Computed values

When Zn2SiS4 in I-42m is calculated with r2SCAN, the mass density is 3.29 g/cm³, the energy relative to competing phases is 5 meV per atom and the energy of cohesion is 3.66 eV atom⁻¹.
We ran r2SCAN on Pd₅K in P6/mmm and found that its mass density is 8.51 g/cm³, its energy relative to competing phases is 75 meV per atom, its energy of cohesion is 3.50 eV atom⁻¹ and its DOS at the Fermi level is 0.88 per eV per atom.
We ran r2SCAN+rVV10 on Cr₂Mo in Fd3̄m and found that its mass density is 8.62 g/cm³, its energy relative to competing phases is 292 meV per atom, its energy of cohesion is 4.21 eV atom⁻¹ and its DOS at the Fermi level is 1.37 per eV per atom.
We ran r2SCAN on IrLi₃ in Pnma and found that its mass density is 6.28 g/cm³, its energy relative to competing phases is 54 meV per atom, its energy of cohesion is 3.11 eV atom⁻¹ and its DOS at the Fermi level is 0.23 per eV per atom.
When ordered Mg₀.₅Cd₀.₅Po in R3m is calculated with r2SCAN+rVV10, the mass density is 6.22 g/cm³, the energy relative to competing phases is 4 meV per atom and the energy of cohesion is 2.52 eV atom⁻¹.
We ran r2SCAN on VSr₂Cl₆ in P2₁/c and found that its mass density is 3.20 g/cm³, its energy relative to competing phases is 2 meV per atom and its energy of cohesion is 4.26 eV atom⁻¹.
When ReW₂Ti in F4̄3m is calculated with r2SCAN, the mass density is 16.20 g/cm³, the energy relative to competing phases is 36 meV per atom, the energy of cohesion is 7.28 eV atom⁻¹ and the DOS at the Fermi level is 0.43 per eV per atom.
When NbTa₃B in Cmcm is calculated with r2SCAN+rVV10, the mass density is 14.05 g/cm³, the energy relative to competing phases is 36 meV per atom, the energy of cohesion is 7.96 eV atom⁻¹ and the DOS at the Fermi level is 0.78 per eV per atom.
When InMg₂N in Cmcm is calculated with HSE06, the mass density is 4.37 g/cm³ and the energy relative to competing phases is 65 meV per atom.
In experiments on AlSb (ZnS type, F-43m), the cohesive energy is 160 kcal/mol (atomization enthalpy at 298 K, thermochemical cycle). In experiments on AlSb (cubic, F-43m), the density is 4.26 g/cm³ (298 K). When wurtzite AlSb in P63mc is calculated with r2SCAN+rVV10, the mass density is 4.23 g/cm³, the energy relative to competing phases is 7 meV per atom and the energy of cohesion is 3.50 eV atom⁻¹.
We ran PBEsol on Ni₄YP₂ in P4₂/mnm and found that its mass density is 7.32 g/cm³, its energy relative to competing phases is -6 meV per atom and its DOS at the Fermi level is 0.71 per eV per atom.
When HfCa₂O₄ in P4₂/ncm is calculated with r2SCAN, the mass density is 5.51 g/cm³, the energy relative to competing phases is 69 meV per atom and the energy of cohesion is 6.59 eV atom⁻¹.
We ran r2SCAN on Sr2YAg5Se6 in C2/m and found that its mass density is 6.14 g/cm³, its energy relative to competing phases is 6 meV per atom and its energy of cohesion is 3.80 eV atom⁻¹.
Experiment gives La2Si2O7 (monoclinic, P21/c) a density of 4.85 g/cm³. We ran r2SCAN on H-type La2Si2O7 in P-1 and found that its mass density is 5.09 g/cm³, its energy relative to competing phases is -45 meV per atom and its energy of cohesion is 6.86 eV atom⁻¹.
We ran r2SCAN+rVV10 on luzonite-type In₀.₂₅Ga₀.₇₅As and found that its mass density is 5.43 g/cm³, its energy relative to competing phases is 20 meV per atom and its energy of cohesion is 3.40 eV atom⁻¹.
We ran r2SCAN on FeSr₂O₃ in Immm and found that its mass density is 5.18 g/cm³, its energy relative to competing phases is 36 meV per atom and its energy of cohesion is 5.29 eV atom⁻¹.
We ran r2SCAN on Hf₄LuN₅ in R3̄m and found that its mass density is 13.43 g/cm³, its energy relative to competing phases is 26 meV per atom, its energy of cohesion is 7.31 eV atom⁻¹ and its DOS at the Fermi level is 0.26 per eV per atom.
When Ga₆Fe₆Sc in Immm is calculated with r2SCAN, the mass density is 7.37 g/cm³, the energy relative to competing phases is -24 meV per atom, the energy of cohesion is 4.05 eV atom⁻¹ and the DOS at the Fermi level is 0.40 per eV per atom.
We ran r2SCAN on AlTa₃ in Pm3̄n and found that its mass density is 13.61 g/cm³, its energy relative to competing phases is 76 meV per atom, its energy of cohesion is 7.02 eV atom⁻¹ and its DOS at the Fermi level is 1.35 per eV per atom.
In the lab, BiPdSe (P213) shows a density of 9.86 g/cm³ (padmaite). When BiPdSe in P213 is calculated with r2SCAN, the mass density is 9.55 g/cm³, the energy relative to competing phases is -25 meV per atom, the energy of cohesion is 3.38 eV atom⁻¹ and the DOS at the Fermi level is 0.39 per eV per atom.
We ran r2SCAN on Pd₆CaSb₄ in P6̄m2 and found that its mass density is 8.98 g/cm³, its energy relative to competing phases is 36 meV per atom, its energy of cohesion is 3.91 eV atom⁻¹ and its DOS at the Fermi level is 0.38 per eV per atom.
When Cu2CdSiTe2S2 in Fmm2 is calculated with r2SCAN, the mass density is 5.23 g/cm³, the energy relative to competing phases is 77 meV per atom and the energy of cohesion is 3.38 eV atom⁻¹.
When SrFeIrO6 in P312 is calculated with r2SCAN, the mass density is 6.07 g/cm³, the energy relative to competing phases is 13 meV per atom and the energy of cohesion is 4.99 eV atom⁻¹.
When Ho₃SiS₂ in Immm is calculated with r2SCAN, the mass density is 7.39 g/cm³, the energy relative to competing phases is -4 meV per atom and the DOS at the Fermi level is 0.25 per eV per atom.
We ran r2SCAN+rVV10 on Sb3Te2 in P-3m1 and found that its mass density is 6.43 g/cm³, its energy relative to competing phases is 6 meV per atom, its energy of cohesion is 2.76 eV atom⁻¹ and its DOS at the Fermi level is 0.03 per eV per atom.
We ran r2SCAN+rVV10 on BaP2 in P21/c and found that its mass density is 4.14 g/cm³, its energy relative to competing phases is -5 meV per atom and its energy of cohesion is 4.12 eV atom⁻¹.
We ran r2SCAN on Zn₆RhCa₂ in P3̄m1 and found that its mass density is 5.95 g/cm³, its energy relative to competing phases is 36 meV per atom, its energy of cohesion is 2.39 eV atom⁻¹ and its DOS at the Fermi level is 0.37 per eV per atom.
We ran r2SCAN on NiSc₆Te₂ in P6̄2m and found that its mass density is 4.97 g/cm³, its energy relative to competing phases is -10 meV per atom, its energy of cohesion is 4.45 eV atom⁻¹ and its DOS at the Fermi level is 1.08 per eV per atom.
When Co₃Fe in Fm3̄m is calculated with r2SCAN, the mass density is 8.64 g/cm³, the energy relative to competing phases is 29 meV per atom, the energy of cohesion is 4.79 eV atom⁻¹ and the DOS at the Fermi level is 0.89 per eV per atom.
We ran r2SCAN on Au₂BaSb₂ in P2₁/m and found that its mass density is 9.61 g/cm³, its energy relative to competing phases is -8 meV per atom, its energy of cohesion is 3.45 eV atom⁻¹ and its DOS at the Fermi level is 0.38 per eV per atom.
When MnWVB₄ in Imm2 is calculated with r2SCAN, the mass density is 9.02 g/cm³, the energy relative to competing phases is 85 meV per atom, the energy of cohesion is 6.31 eV atom⁻¹ and the DOS at the Fermi level is 0.32 per eV per atom.
When Bi₁₀Se₃ in R3̄m is calculated with r2SCAN+rVV10, the mass density is 9.05 g/cm³, the energy relative to competing phases is 8 meV per atom, the energy of cohesion is 2.74 eV atom⁻¹ and the DOS at the Fermi level is 0.07 per eV per atom.